Computed values

Zn₂Au₃Pd₇ (Fmmm), Al atom occupying a Zn lattice site (Al_Zn), 1 in 6 / PBEsol / D(E) averaged from about 0.4 eV below to about 0.4 eV above EF 0.695 states/eV per atom
Cu₄PtTi (F-43m), Ta atom occupying a Ti lattice site (Ta_Ti), 1 in 4 / WC / D(E) averaged from about 0.4 eV below to about 0.4 eV above EF 0.490 states/eV per atom